Computed values

When a Ga atom (bonded to 4 O; 3.87 Å from the defect) at an O vacancy (charge 0; the missing O was bonded to 2 In and 1 Zn; nearest metals Zn at 1.6 Å, In at 1.9 Å, In at 1.9 Å, Ga at 3.3 Å and Zn at 3.6 Å) in a-InGaZnO4 (cooling rate 3 K/ps) is calculated with r²SCAN (remark: such values missed their lab check; a learned potential made the glass), the ⁷¹Ga quadrupolar coupling constant C_Q is -10.3 MHz and the electric field gradient asymmetry parameter is 0.36.